CH3CHCH2(ads) → CH2CHCH2(ads) + H(ads) on Ir(211) at a CO precoverage of 7.3 nm⁻², simulation cell of 1.09 nm² in the surface plane
functional: rev-vdW-DF2
remark: not checked against measurements; the layer rearranges into a higher form than its reference, and a lower one may exist; the layer rearranges into a lower form than its reference; the layer has a lower arrangement that the search missed
reaction energy (each species adsorbed separately): -0.26 eV

ZnO, Ca dopant on a Zn site, electrically neutral
functional: HSE06 (partly with r2SCAN force constants) + T-matrix
remark: not checked against measurements
lowest resonant phonon-scattering frequency (sharp or broad, from the scattering phase shifts): 2.8 THz